First-principles data

Formula; Symmetry; Method; Result
Sc2Co2Sn intermetallic; #71; DFT (r2SCAN); "electrons per atom (filled shells, Sc 3d) 1.9; band centre from the Fermi level (filled shells, Sc 3d) -1.75 eV; electrons per atom (filled shells, Co 3d) 7.9; band centre from the Fermi level (filled shells, Co 3d) -1.84 eV; electrons per atom (filled shells, Sn 5s) 1.4; band centre from the Fermi level (filled shells, Sn 5s) -8.18 eV"
Mg2ZnO3 (magnesium zinc oxide); #9; DFT (r2SCAN); "electrons per atom (filled shells, Zn 3d) 9.9; band centre from the valence band top (filled shells, Zn 3d) -3.99 eV; electrons per atom (filled shells, O 2p) 5.5; band centre from the valence band top (filled shells, O 2p) -1.85 eV"
B2 AgYb; -; DFT (r2SCAN); "electrons per atom (filled shells, Yb 5d) 1.9; band centre from the Fermi level (filled shells, Yb 5d) -2.29 eV; electrons per atom (filled shells, Yb 4f) 13.7; band centre from the Fermi level (filled shells, Yb 4f) -0.35 eV; electrons per atom (filled shells, Ag 4d) 9.7; band centre from the Fermi level (filled shells, Ag 4d) -5.22 eV"
O6PdTeTl; #163; DFT (r2SCAN); "electrons per atom (filled shells, Tl 6s) 1.1; band centre from the Fermi level (filled shells, Tl 6s) -5.29 eV; electrons per atom (filled shells, Tl 6p) 0.7; band centre from the Fermi level (filled shells, Tl 6p) -5.18 eV; electrons per atom (filled shells, Pd 4d) 8.0; band centre from the Fermi level (filled shells, Pd 4d) -4.69 eV"
Rb2TiI4Cl2; C2/m; r2SCAN+rVV10; "electrons per atom (filled shells, Rb 4p) 6.0; band centre from the valence band top (filled shells, Rb 4p) -10.10 eV; electrons per atom (filled shells, Ti 3d) 2.5; band centre from the valence band top (filled shells, Ti 3d) -2.71 eV; electrons per atom (filled shells, I 5p) 5.4; band centre from the valence band top (filled shells, I 5p) -1.41 eV"
LiPrGe (lithium praseodymium germanide); #189; DFT (r2SCAN); "electrons per atom (filled shells, Pr 5d) 2.1; band centre from the Fermi level (filled shells, Pr 5d) -1.70 eV; electrons per atom (filled shells, Ge 4s) 1.4; band centre from the Fermi level (filled shells, Ge 4s) -7.67 eV; electrons per atom (filled shells, Ge 4p) 3.4; band centre from the Fermi level (filled shells, Ge 4p) -1.41 eV"
Fe3Al2Ge3; P-1; DFT (r2SCAN); "electrons per atom (filled shells, Fe 3d) 7.1; band centre from the Fermi level (filled shells, Fe 3d) -2.16 eV; electrons per atom (filled shells, Al 3p) 2.1; band centre from the Fermi level (filled shells, Al 3p) -4.72 eV; electrons per atom (filled shells, Ge 4s) 1.4; band centre from the Fermi level (filled shells, Ge 4s) -9.26 eV"
Br8OOs2; #12; r2SCAN+rVV10; "electrons per atom (filled shells, Os 5d) 6.0; band centre from the valence band top (filled shells, Os 5d) -4.03 eV; electrons per atom (filled shells, O 2p) 4.6; band centre from the valence band top (filled shells, O 2p) -6.32 eV; electrons per atom (filled shells, Br 4p) 5.2; band centre from the valence band top (filled shells, Br 4p) -2.53 eV"
LaMoN3 (lanthanum molybdenum nitride); #6; DFT (r2SCAN); "electrons per atom (filled shells, La 5d) 1.3; band centre from the valence band top (filled shells, La 5d) -3.27 eV; electrons per atom (filled shells, La 4f) 0.2; band centre from the valence band top (filled shells, La 4f) -2.01 eV; electrons per atom (filled shells, Mo 4d) 3.7; band centre from the valence band top (filled shells, Mo 4d) -4.40 eV"
Gd3RhAu2In3 intermetallic; #189; DFT (r2SCAN); "electrons per atom (filled shells, Au 5d) 9.5; band centre from the Fermi level (filled shells, Au 5d) -5.12 eV; electrons per atom (filled shells, In 5s) 1.1; band centre from the Fermi level (filled shells, In 5s) -5.81 eV; electrons per atom (filled shells, In 5p) 2.2; band centre from the Fermi level (filled shells, In 5p) -2.46 eV"
LaAgAl2Si (lanthanum silver aluminum silicide); #107; DFT (r2SCAN); "electrons per atom (filled shells, Al 3p) 2.1; band centre from the Fermi level (filled shells, Al 3p) -3.70 eV; electrons per atom (filled shells, Si 3p) 2.9; band centre from the Fermi level (filled shells, Si 3p) -3.48 eV"
AgZn2 intermetallic; #63; DFT (r2SCAN); "electrons per atom (filled shells, Ag 4d) 9.9; band centre from the Fermi level (filled shells, Ag 4d) -5.39 eV; electrons per atom (filled shells, Zn 3d) 10; band centre from the Fermi level (filled shells, Zn 3d) -7.80 eV"
MnO4Te; #65; r2SCAN+U; "electrons per atom (filled shells, Mn 3d) 5.1; band centre from the Fermi level (filled shells, Mn 3d) -3.14 eV; electrons per atom (filled shells, Te 5s) 0.8; band centre from the Fermi level (filled shells, Te 5s) -11.89 eV; electrons per atom (filled shells, Te 5p) 1.3; band centre from the Fermi level (filled shells, Te 5p) -7.71 eV"
CaGa3Ge (calcium gallium germanide); #8; DFT (r2SCAN); "electrons per atom (filled shells, Ga 4s) 1.1; band centre from the Fermi level (filled shells, Ga 4s) -6.76 eV; electrons per atom (filled shells, Ga 4p) 2.2; band centre from the Fermi level (filled shells, Ga 4p) -3.97 eV; electrons per atom (filled shells, Ge 4s) 1.4; band centre from the Fermi level (filled shells, Ge 4s) -8.75 eV"
AsGaNSr2; #11; DFT (r2SCAN); "electrons per atom (filled shells, As 4p) 4.2; band centre from the Fermi level (filled shells, As 4p) -3.11 eV; electrons per atom (filled shells, N 2p) 4.6; band centre from the Fermi level (filled shells, N 2p) -2.97 eV"
Tl5PaS4; C2/m; r2SCAN+rVV10; "electrons per atom (filled shells, S 3p) 4.5; band centre from the Fermi level (filled shells, S 3p) -3.87 eV"
Ag2BiF6 (silver bismuth fluoride); #12; DFT (r2SCAN); "electrons per atom (filled shells, Ag 4d) 9.6; band centre from the valence band top (filled shells, Ag 4d) -1.60 eV; electrons per atom (filled shells, Bi 6s) 1.9; band centre from the valence band top (filled shells, Bi 6s) -8.10 eV; electrons per atom (filled shells, Bi 6p) 0.9; band centre from the valence band top (filled shells, Bi 6p) -4.77 eV"
Br6NaSbTl2; #14; r2SCAN+rVV10; "electrons per atom (filled shells, Br 4p) 5.4; band centre from the valence band top (filled shells, Br 4p) -1.84 eV"
CaBi2MnO6 (calcium bismuth manganese oxide); #146; r2SCAN+U; "electrons per atom (filled shells, O 2p) 5.0; band centre from the valence band top (filled shells, O 2p) -2.55 eV"
Li2PdI6 (lithium palladium iodide); #162; r2SCAN+rVV10; "electrons per atom (filled shells, Pd 4d) 8.9; band centre from the valence band top (filled shells, Pd 4d) -3.58 eV; electrons per atom (filled shells, I 5p) 5.3; band centre from the valence band top (filled shells, I 5p) -1.66 eV"
UPdGe (uranium palladium germanide); #62; DFT (r2SCAN); "electrons per atom (filled shells, Ge 4s) 1.3; band centre from the Fermi level (filled shells, Ge 4s) -8.72 eV; electrons per atom (filled shells, Ge 4p) 2.8; band centre from the Fermi level (filled shells, Ge 4p) -2.67 eV"
La3RhIn5 intermetallic; #189; DFT (r2SCAN); "electrons per atom (filled shells, La 5d) 2.1; band centre from the Fermi level (filled shells, La 5d) -1.80 eV; electrons per atom (filled shells, La 4f) 0.1; band centre from the Fermi level (filled shells, La 4f) -1.42 eV; electrons per atom (filled shells, Rh 4d) 8.3; band centre from the Fermi level (filled shells, Rh 4d) -2.17 eV"
CaPt2AlGe (calcium platinum aluminum germanide); #129; DFT (r2SCAN); "electrons per atom (filled shells, Pt 5d) 9.1; band centre from the Fermi level (filled shells, Pt 5d) -4.03 eV; electrons per atom (filled shells, Al 3p) 2.3; band centre from the Fermi level (filled shells, Al 3p) -3.69 eV; electrons per atom (filled shells, Ge 4s) 1.5; band centre from the Fermi level (filled shells, Ge 4s) -9.40 eV"
BaSn2O3 (barium tin oxide); #12; r2SCAN+rVV10; "electrons per atom (filled shells, O 2p) 5.1; band centre from the valence band top (filled shells, O 2p) -4.44 eV"
SmRh6Ge4; P-6m2; DFT (r2SCAN); "electrons per atom (filled shells, Ge 4p) 2.7; band centre from the Fermi level (filled shells, Ge 4p) -4.08 eV"
Sc3Mg2Ni3 intermetallic; #193; DFT (r2SCAN); "electrons per atom (filled shells, Sc 3d) 1.9; band centre from the Fermi level (filled shells, Sc 3d) -1.71 eV; electrons per atom (filled shells, Ni 3d) 9.0; band centre from the Fermi level (filled shells, Ni 3d) -1.89 eV"
C4H20Cl4CoN2O4; #2; r2SCAN+U+rVV10; "electrons per atom (filled shells, N 2p) 3.9; band centre from the valence band top (filled shells, N 2p) -7.86 eV; electrons per atom (filled shells, H 1s) 0.5; band centre from the valence band top (filled shells, H 1s) -6.30 eV; electrons per atom (filled shells, Co 3d) 7.2; band centre from the valence band top (filled shells, Co 3d) -2.20 eV"
Li3PrSb2 (lithium praseodymium antimonide); #164; DFT (r2SCAN); "electrons per atom (filled shells, Pr 5d) 2.0; electrons per atom (filled shells, Sb 5s) 1.6; band centre from the Fermi level (filled shells, Sb 5s) -9.22 eV; electrons per atom (filled shells, Sb 5p) 4.4; band centre from the Fermi level (filled shells, Sb 5p) -2.36 eV"
Na3O2PS2; #61; DFT (r2SCAN); "electrons per atom (filled shells, P 3p) 1.7; band centre from the valence band top (filled shells, P 3p) -5.98 eV; electrons per atom (filled shells, O 2p) 5.1; band centre from the valence band top (filled shells, O 2p) -3.33 eV; electrons per atom (filled shells, S 3p) 4.9; band centre from the valence band top (filled shells, S 3p) -1.32 eV"
Sr2PO3N; Pnma; DFT (r2SCAN); "electrons per atom (filled shells, P 3p) 1.1; band centre from the valence band top (filled shells, P 3p) -5.34 eV; electrons per atom (filled shells, O 2p) 5.1; band centre from the valence band top (filled shells, O 2p) -3.67 eV; electrons per atom (filled shells, N 2p) 4.6; band centre from the valence band top (filled shells, N 2p) -1.31 eV"
La4PdGa12; Im-3m; DFT (r2SCAN); "electrons per atom (filled shells, Ga 4s) 1.1; band centre from the Fermi level (filled shells, Ga 4s) -5.88 eV; electrons per atom (filled shells, Ga 4p) 1.9; band centre from the Fermi level (filled shells, Ga 4p) -2.95 eV"
F4Mn3O2; #5; r2SCAN+U; "electrons per atom (filled shells, Mn 3d) 4.9; band centre from the Fermi level (filled shells, Mn 3d) -4.00 eV; electrons per atom (filled shells, O 2p) 5.1; band centre from the Fermi level (filled shells, O 2p) -3.86 eV; electrons per atom (filled shells, F 2p) 5.7; band centre from the Fermi level (filled shells, F 2p) -5.90 eV"